With PBEsol, we obtain for platinum-site gallium in geversite (platinum diantimonide) (1 of 8 replaced) a substitution energy of 2.1 eV.

Calculations on a substitutional gallium atom (site 2 of 2) in R8 germanium (1 of 32 replaced) with PBE yield a substitution energy of 0.1 eV.

Calculations on gallium-site zinc (next to 3 As and 1 P) in As5Ga4In2P in Pmm2, no. 25 (1 of 8 replaced) with PBEsol yield a substitution energy of 0.7 eV.

Calculations on phosphorus-site arsenic (next to 2 Ga and 2 In) in AlGaIn4P6 in Pm, no. 6 (1 of 12 replaced) with PBE yield a substitution energy of 0.0 eV.

Calculations on chlorine-site selenium (site 1 of 2) in Cl3HRb4 in P4/mmm, no. 123 (1 of 12 replaced) with PBEsol yield a substitution energy of 3.4 eV.

With MACE-MPA-0 (machine-learned potential), we obtain for zinc-site copper in schafarzikite-type zinc antimonite (1 of 4 replaced) a substitution energy of 2.0 eV.

With r2SCAN, we obtain for silicon-site gallium (site 3 of 5) in Ge6Si5Sn in P3m1, no. 156 (1 of 15 replaced) (remark: doubtful: it includes the strain energy of another functional's geometry) a substitution energy of -0.2 eV.

Calculations on tellurium-site bismuth in magnesium telluride in Cmc21, no. 36 (+1.5% (10-10) epitaxial strain, dopant fraction 1/16) with vdW-DF-cx (remark: doubtful: it includes the strain energy of another functional's geometry) yield a substitution energy of 2.6 eV.

With PBE, we obtain for zinc-site cadmium (site 1 of 2) in 4H-zinc(II) sulfide in P63mc, no. 186 (1 of 16 replaced) (remark: doubtful: it includes the strain energy of another functional's geometry) a substitution energy of 0.6 eV.

Calculations on Sb substituting for Te (site 4 of 4) in SnGe4STe4 in Cm (1 in 12) with rVV10 yield a substitution energy of 0.8 eV.

Calculations on silicon-site germanium (site 2 of 2) in alpha-silicon nitride (1 of 12 replaced) with LDA (remark: doubtful: it includes the strain energy of another functional's geometry) yield a substitution energy of 2.5 eV.

With MACE-MPA-0+D3(BJ) (machine-learned potential), we obtain for aluminum-site indium in ordered Ga0.5Al0.5P in P-4m2, no. 115 (1 of 8 replaced) a substitution energy of 1.0 eV.

With PBE, we obtain for tin-site antimony in Ba2O6SnTa in P4/mmm, no. 123 (1 of 4 replaced) a substitution energy of 0.9 eV.

With MACE-MPA-0 (machine-learned potential), we obtain for selenium-site bismuth in ordered ZnS0.5Se0.5 in P-4m2, no. 115 (-0.8% (001) epitaxial strain, dopant fraction 1/8) a substitution energy of 2.8 eV.

With MACE-MPA-0 (machine-learned potential), we obtain for C substituting for N in rock-salt ScN in Fm-3m (1 in 16) a substitution energy of 3.5 eV.

Calculations on arsenic-site silicon (site 5 of 5) in Al4As5Ga2P in P3m1, no. 156 (1 of 15 replaced) with PBEsol (remark: doubtful: it includes the strain energy of another functional's geometry) yield a substitution energy of 2.0 eV.